crystal	case	method	remark	isotropic ⁶⁷Zn hyperfine coupling [MHz]	principal ⁶⁷Zn hyperfine value (smallest in size) [MHz]	principal ⁶⁷Zn hyperfine value (middle in size) [MHz]	principal ⁶⁷Zn hyperfine value (largest in size) [MHz]
amorphous Ga-Zn oxide (Ga:Zn = 1:2)	Zn atom (neighbours O at 1.91, 2.00 and 2.09 Å; nearest metal Zn at 2.61 Å; 2.27 Å from the defect) at an O vacancy holding one H (charge 0; as H on metal; the missing O was bonded to 1 Ga and 3 Zn; nearest metals Ga at 2.0 Å, Zn at 2.0 Å, Zn at 2.3 Å, Zn at 2.4 Å and Ga at 3.6 Å)	LAK on r2SCAN geometries	not checked against measurements; a learned potential made the glass; the isotropic part lacks core polarization; this form is never the stable one in HSE06	309	295	296	335